First-principles data

Q: What does HSEsol give for MoSn2 (Fddd)?
A: The volume is 20 Å³/atom.

Task: estimate the r²SCAN result for Y5C (R-3m).
Answer: volume 28 Å³/atom

Q: What does r²SCAN give for Na3Ag3As2 (R-3m) (+1.2% uniaxial strain along [1-100])?
A: The volume is 23 Å³/atom.

Q: What does PET-OMat-S (machine-learned potential) give for TiNb2Si2C5 (P3m1)?
A: The lowest optical phonon at the zone centre (negative if imaginary) is 50.52 cm⁻¹.

Task: estimate the DFT-LDA result for Ta2W3C2N3 (P3m1).
Answer: density of states within about 0.2 eV of the Fermi level 0.212 states/eV per atom

Task: estimate the r²SCAN result for Ge6S3Se2Te (Cm) (remark: doubtful: the gap is so narrow that the bands may be inverted).
Answer: hole mass (harmonic mean over directions) 0.059 m_e

Q: What does N12 give for Li2RhGa (F-43m) (+2.4% biaxial strain in the (001) plane, other dimensions held) (remark: doubtful: the differences between the cells may be largely numerical noise or rounding; without LO-TO splitting)?
A: The highest zone-center phonon frequency is 460 cm-1.

Task: estimate the GGA-PBEsol result for Co5RhPt2 (P3m1).
Answer: density of states within about 0.2 eV of the Fermi level 0.953 states/eV per atom and spin polarisation near the Fermi level -39.43 %

Q: What does HISS give for UNi2P2 (I4/mmm)?
A: The density of states within about 0.2 eV of the Fermi level is 0.301 states/eV per atom, the spin polarisation near the Fermi level is 26.21 % and the largest spin moment on one atom is 2.008 μB.

Task: estimate the PET-MAD-S 1.6+D3(BJ) (machine-learned potential) result for LiH2I (P21/m) (+1.5% biaxial strain in the (001) plane, other dimensions held).
Answer: energy relative to the unstrained cell 1.073 meV/atom and mean in-plane stress, positive in tension 0.575 GPa

Q: What does r²SCAN give for Y2InGaAl3As7 (Cm)?
A: The hole mass (harmonic mean over directions) is 0.834 m_e.

Q: What does rev-vdW-DF2 give for InGa7Se7S (P3m1) (+3% biaxial strain in the (0001) plane)?
A: The energy relative to the unstrained cell is 13.00 meV/atom and the mean in-plane stress, positive in tension is 2.685 GPa.

Q: What does PET-MAD-S 1.6 (machine-learned potential) give for Ba2SeH2 (I4/mmm) (+1.6% uniaxial strain along [100])?
A: The energy relative to the unstrained cell is 1.418 meV/atom and the uniaxial stress, positive in tension is 1.175 GPa.

Q: What does r²SCAN give for MnFe3Co3 (Fmm2) (+2.4% uniaxial strain along [010])?
A: The volume is 12 Å³/atom.

Task: estimate the mBEEF result for LaPtPd2Ga2 (Cmmm) (-3.6% biaxial strain in the (010) plane).
Answer: density of states within about 0.2 eV of the Fermi level 0.497 states/eV per atom

Task: estimate the r²SCAN result for Li2CdPbO4 (Cmmm).
Answer: volume 11 Å³/atom